Calculated properties

O at the Σ5 (210)[001] symmetric tilt grain boundary in fcc Au, one solute atom per 0.76 nm²; PBEsol (remark: only its sign in r2SCAN was checked against measurements); free-surface minus interface segregation energy per solute atom (Rice-Wang, negative = embrittling), with the most stable site on either fracture surface: -1.02 eV
substitutional Cl at the O site in amorphous InGaZnO4 quenched at 3 K/ps, O site, d(Ga–O) = 1.89, 1.89, 1.92 Å in the defect-free cell; r2SCAN (remark: a learned potential made the glass; not checked against measurements; one site in one model; includes a lasting rearrangement of the glass); Fermi level, counted upwards from the conduction band minimum, at which the ion takes two electrons and parts into a neutral O vacancy and a distant ion (charge +1): 1.03 eV
Re [P63/mmc], interstitial O, most stable site, O next to 4 Re, O taken from H2O with release of H2; RPBE on rescaled r²SCAN geometries (remark: the same calculation in r2SCAN missed its lab check on heats of solution); energy of solution ΔE_sol (ZPE not included): 2.94 eV; solution energy with zero-point vibrational energy (ZPVE) evaluated at the r2SCAN level: 2.78 eV
amorphous ternary oxide containing indium and gallium in a mole ratio of 1 to 1, O atom (bonded to 1 In and 2 Ga; 2.47 Å from the defect) at interstitial H (charge -1; as a hydroxyl; nearest metals Ga at 2.4 Å, In at 2.5 Å, In at 2.6 Å, Ga at 3.1 Å and In at 3.2 Å); r2SCAN (remark: not checked against measurements; a learned potential made the glass; metals trap two of the electrons, and in HSE06 such forms are almost never as stable as charge +1; includes a lasting rearrangement of the glass; without the cell's charged background, about 0.2 eV higher per unit of positive charge; with the core hole its sign may differ); O 1s binding energy shift in the initial-state approximation, relative to the O mean in the pristine film: 0.12 eV; O 1s binding energy shift without final-state effects, relative to the same atom in the absence of the defect: -0.23 eV
P21/c HfO2 with La on 12.5% of the cation sublattice and compensating vacancies on 3.12% of the O sublattice, the dopants filling neighbouring cation planes in sequence, perpendicular to the a axis of the polar phase, fully relaxed Hf28La4O62 supercell; HSE06 (remark: not checked against measurements); theoretical bandgap (counting any defect levels): 5.08 eV
α-cristobalite SiO2(101) with 4.9 single silanols per nm², band of the Si-O stretch of OH bonded to Hf and Si (mixed with the torsion of OH bonded to Si; 2 modes per cell) at the reacting site before the step Hf-O-H* + AlMe3 → Hf-O-AlMe2* + CH4 (earlier: HfCl4 binds at O-H and loses Cl as HCl, then H2O replaces the grafted group's Cl with OH, releasing HCl (three times)), 1.6 nm² cell; r²SCAN+rVV10 (remark: such values missed their lab check in r2SCAN+rVV10); lower end of the band's harmonic frequency range: 839 1/cm; harmonic frequency ω of the band's highest-frequency mode: 857 1/cm; harmonic wavenumber ν̃ probed by a surface-normal electric field: 856 1/cm; harmonic IR band position for light polarized parallel to the surface: 841 1/cm
pre-reactive complex for the protonolysis reaction Ta(CH3)3Cl2 + HCl → Ta(CH3)2Cl3 + CH4 in the gas phase, spin singlet; r²SCAN-D4//ωB97X-D3(BJ) (remark: not checked against measurements); H − H(separated reactants) at 298 K: -11.0 kJ/mol
Mg atom occupying an Ti site in amorphous Ti42C17N41, mean across local environments, one per site; RPBE on r²SCAN geometries (remark: not checked against measurements; a learned potential made the glass; only 2 sites gave a value; sites were chosen for an easy hop of the host's atom); binding energy to a neighboring Ti vacancy (positive = attractive): 0.38 eV; vacancy-mechanism activation energy referenced to Ti self-diffusion, ΔEm − Eb with Eb positive for attraction: -1.49 eV
clean β-Mo2N(001), ordered monolayer of the carboxylic acid C7H6O2 (R-COOH → RCOO* + ½ H2, R = phenyl), molecular coverage 3.69 nm⁻², 2 per periodic cell; r²SCAN+rVV10 on rev-vdW-DF2 geometries (remark: not checked against measurements; r2SCAN+rVV10's magnetism here may be an artefact; the uncoated surface has a lower, rebuilt form); grafting energy per molecule from the vapour onto the ungrafted surface (favourable when negative): -2.95 eV
MgZnSe2 [P-4m2], Pb on Zn's site, an ordered alloy; r²SCAN+rVV10; QTAIM charge of the Pb atom with the defect in the +2 charge state: 1.04 e; QTAIM charge of the Pb atom with the defect in the +1 charge state: 0.95 e; QTAIM charge of the Pb atom with the defect in the 0 charge state: 0.90 e
CF4 on GaN(0001) with 75% of top Ga sites capped by OH and 25% by H2O, undissociated, 0.95 molecules/nm²; r²SCAN+rVV10 (remark: the slab has an unscreened polarization field; the surface is metastable, as it has a lower form); surface deformation energy: 0.00 eV; E(adsorbate in adsorbed geometry) − E(relaxed free adsorbate): 0.00 eV; interaction term of the adsorption energy, with adsorbate and surface in their deformed geometries: -0.23 eV; nonlocal dispersion component of E_ads: -0.14 eV; ZPE change on adsorption: 0.01 eV; highest harmonic wavenumber of the adsorbate: 1238 1/cm
a-In–Ga–Zn–O with cation ratio In:Ga:Zn = 2:3:1, O atom (bonded to 1 In and 2 Ga; to 1 In and 3 Ga without the defect; 2.81 Å from the defect) at interstitial H (charge -1; as a hydroxyl; nearest metals In at 2.6 Å, Ga at 2.8 Å, In at 2.9 Å, Ga at 3.0 Å and In at 3.1 Å); r2SCAN (remark: such values missed their lab check; a learned potential made the glass; metals trap two of the electrons, and in HSE06 such forms are almost never as stable as charge +1; includes a lasting rearrangement of the glass); C_Q (e²qQ/h) of ¹⁷O: 5.38 MHz; quadrupolar asymmetry: 0.12
hydroxylated (111) surface of bixbyite Y2O3 with 3.1 bridging OH groups per nm², following adsorption of 4.1 HCl per nm², 1.94 nm² surface cell; r²SCAN+rVV10 (remark: a rebuilt layer, which a real surface needn't reach); mean QTAIM (Bader) atomic charge of added Cl bonded to 3 Y: -0.80 e; average Cl–Y distance for added Cl with 3 bonded Y neighbours: 2.895 Å
gaseous Si(NCO)4, name: tetrakis(isocyanato)silane; binary-encounter-Bethe (BEB) theory on G0W0 levels//ωB97X-D3(BJ) (remark: not checked against measurements); total electron-impact ionization cross section Q_ion(100 eV): 19.7 Å²; total electron-impact ionization cross section Q_ion(200 eV): 16.8 Å²; total electron-impact ionization cross section Q_ion(500 eV): 10.5 Å²; total electron-impact ionization cross section Q_ion(1000 eV): 6.49 Å²
clean, 2×1-reconstructed (001) face of silicon, band of the O-H stretch of OH bonded to Ge (one mode per cell) at the reacting site after the step H2O(g) → OH* + H* (at neighbouring atoms of two dimers in one row (bare Ge and bare Ge)), cell area 2.4 nm²; rev-vdW-DF2 (remark: not checked against measurements; the product may have lower forms); IR intensity per cell from the dynamic dipole normal to the surface: 2.5 km/mol
fluorinated anatase TiO2(101) carrying 10.3 F/nm², top Ti atom (originally bonded to 4 O and 2 F) carrying 3 HCOO (the surface has 3 F fewer), 1.16 nm² surface cell; r²SCAN+rVV10; atomic charge of Ti from Bader analysis: 2.35 e; total net charge on the ligands (Bader): -1.65 e; outward atomic displacement of Ti: 0.72 Å; shortest surface bond of the Ti atom: 1.94 Å; remaining back-bond count of the Ti atom to the surface: 3